| crystal | symmetry | method | atomic volume [Å³/atom] |
|---|---|---|---|
| cubic Gd2PdRu | Fm-3m, No. 225 | r2SCAN | 21 |